Task: estimate the PET-OMat-S (machine-learned potential) result for a cobalt-on-nickel substitution in half-Heusler ScNiSb (1 in 8).
Answer: substitution energy 0.42 eV

Task: estimate the PET-OMat-S (machine-learned potential) result for a cadmium-on-gallium substitution in GaAlO3 [R3c, #161] (1 in 8).
Answer: substitution energy 3.52 eV

Task: estimate the optB88-vdW result for an iodine-on-sulfur substitution in orthorhombic GeS (1 in 16) (remark: doubtful: it includes the strain energy of another functional's geometry).
Answer: substitution energy 1.28 eV

Task: estimate the DFT (PBEsol) result for Hf substituting for V in A15 V3Si [Pm-3n] (1 in 24).
Answer: substitution energy 1.09 eV